Crystal	Method	600 K electron drift velocity under an applied field of 100 kV/cm [10⁷ cm/s]
zincblende AlP	ensemble Monte Carlo (on r2SCAN's valleys corrected by HSE06)	0.94